{"formula": "MnCr2Se4", "sg": "Fd-3m", "xc": "r²SCAN+rVV10", "splitting of the conduction edge between the spins [eV]": 0.44}
{"formula": "Cr4 Fe1 K1 Se8", "sg": "F-43m", "xc": "r2SCAN", "splitting of the conduction edge between the spins [eV]": 1.40}
{"formula": "Cr4 Fe1 Na1 Se8", "sg": "F-43m", "xc": "r2SCAN", "splitting of the conduction edge between the spins [eV]": 1.28}
{"formula": "Fe1 O3 Rh1", "sg": "R-3", "xc": "r²SCAN+rVV10", "splitting of the conduction edge between the spins [eV]": 0.00}